Simulation summary

Crystal, System, Theory, Remark, Binding energy to the surface (negative if bound) [eV], E_ad referenced to 0.5 O2 [eV]
"atomic O adsorbed on hydroxylated MgO(111), with 13.1 bridging OH per nm²", surface coverage 1.09 /nm², RPBE-D3//r²SCAN+rVV10, "not checked against measurements; at best metastable, as a reacted form is lower in r2SCAN+rVV10", -1.07, 1.82